{"formula": "Bi₂SSc₃", "sg": "Immm", "xc": "PET-OMAD-S (machine-learned potential)", "incompressibility [GPa]": 72}
{"formula": "In2Al3As3P2", "sg": "Imm2", "xc": "SevenNet-0 (machine-learned potential)", "lowest ω_opt(Γ) (< 0 if imaginary) [cm-1]": 54.45}
{"formula": "A15 Cr₃Si", "case": "-3.6% biaxial strain in the (001) plane, other dimensions held", "xc": "PET-OMat-S (machine-learned potential)", "strain-induced change in total energy [meV/atom]": 61.85, "average in-plane normal stress (+ tensile, − compressive) [GPa]": -26.24}
{"formula": "Co2N", "sg": "Pnnm", "case": "+2.4% biaxial strain in the (001) plane, other dimensions held", "xc": "r2SCAN+rVV10", "near-Fermi-level density of states (DOS, window half-width ≈ 0.2 eV) [states/eV per atom]": 0.833, "strain-induced change in total energy [meV/atom]": 18.79, "average in-plane normal stress (+ tensile, − compressive) [GPa]": 13.34}
{"formula": "Al₄Mo", "sg": "I4/m", "xc": "PBEsol", "lowest ω_opt(Γ) (< 0 if imaginary) [cm-1]": 200.4}
{"formula": "Pd₂Ta₃", "sg": "I4/mmm", "case": "-2% biaxial strain in the (001) plane", "xc": "r2SCAN", "near-Fermi-level density of states (DOS, window half-width ≈ 0.2 eV) [states/eV per atom]": 0.627, "average in-plane normal stress (+ tensile, − compressive) [GPa]": -5.016}
{"formula": "α-Ti", "sg": "P6₃/mmc", "case": "+1.5% shear strain between [11-20] and [1-100]", "xc": "r2SCAN", "remark": "doubtful: differences from other cells or methods may come from unequal k-meshes, smearings or other settings; without LO-TO splitting", "maximum zone-center phonon frequency (no LO-TO splitting) [cm-1]": 171}
{"formula": "Si2CGe", "sg": "Fmm2", "xc": "r2SCAN", "volume [Å^3/atom]": 16.4}
{"formula": "Fe2RuGa3", "sg": "P4/mmm", "xc": "PBEsol", "net magnetization [μB per atom]": 0.26}
{"formula": "AgAuSc", "sg": "I4mm", "xc": "BEEF-vdW", "volume [Å^3/atom]": 19.3}
{"formula": "SnSrZn", "sg": "P6₃/mmc", "xc": "HSE06", "calculated bandgap [eV]": 0.00}
{"formula": "C₂NbV₂", "sg": "R3̄m", "xc": "HSE06", "volume [Å^3/atom]": 10.9}
{"formula": "Br₃CsPb", "sg": "I4/mcm", "case": "+0.8% biaxial strain in the (110) plane", "xc": "r2SCAN", "strain-induced change in total energy [meV/atom]": 0.785, "average in-plane normal stress (+ tensile, − compressive) [GPa]": 0.380}
{"formula": "Cd4HgS4Te", "sg": "Imm2", "case": "+1% biaxial strain in the (001) plane", "xc": "HSE06", "lowest ω_opt(Γ) (< 0 if imaginary) [cm-1]": 30.63}
{"formula": "CdHgMg₂Te₆Zn₂", "sg": "P2", "case": "+1.2% biaxial strain in the (001) plane", "xc": "PET-OMat-S (machine-learned potential)", "volume [Å^3/atom]": 30.2}
{"formula": "NaPSn", "sg": "P6₃mc", "xc": "r2SCAN+D3(BJ)", "calculated lowest direct bandgap [eV]": 1.635}
{"formula": "MnO₃Sr₂", "sg": "Immm", "xc": "PBEsol+SOC", "net magnetization [μB per atom]": 0.57}
{"formula": "CaZnP", "sg": "C2/m", "case": "+3% uniaxial strain along [010]", "xc": "HSE12s", "remark": "without LO-TO splitting", "maximum zone-center phonon frequency (no LO-TO splitting) [cm-1]": 286}
{"formula": "BaNa₂Y", "sg": "P4/mmm", "xc": "HSE06", "remark": "doubtful: it relaxed to a cell whose proportions differ from the given one's by over 8%", "lowest ω_opt(Γ) (< 0 if imaginary) [cm-1]": 43.17}
{"formula": "Bi₂CrInO₆", "sg": "R3", "xc": "HSE06", "lowest ω_opt(Γ) (< 0 if imaginary) [cm-1]": 78.28}
{"formula": "In2Ga4AlP7", "sg": "Imm2", "case": "+2% uniaxial strain along [100], other dimensions held", "xc": "r2SCAN", "average nearest-neighbor distance [Å]": 2.419, "min. Ga–1NN distance [Å]": 2.388, "longest Ga bond length in the first coordination shell [Å]": 2.408}
{"formula": "AgAl₃Zr₄", "sg": "I4/mmm", "xc": "LDA (VWN)", "near-Fermi-level density of states (DOS, window half-width ≈ 0.2 eV) [states/eV per atom]": 0.819}
{"formula": "HfSn2S4Se2", "sg": "Cm", "case": "+1.2% biaxial strain in the (001) plane", "xc": "r2SCAN+D3(BJ)", "remark": "without LO-TO splitting", "maximum zone-center phonon frequency (no LO-TO splitting) [cm-1]": 322}
{"formula": "LN-type O₃TiZn", "case": "-1.5% biaxial strain in the (0001) plane", "xc": "PBEsol", "lowest ω_opt(Γ) (< 0 if imaginary) [cm-1]": 129.2, "average electronic part of the relative permittivity": 6.140, "static refractive index n(0) averaged over directions": 2.478, "linear birefringence (e-ray index minus o-ray index)": -0.109}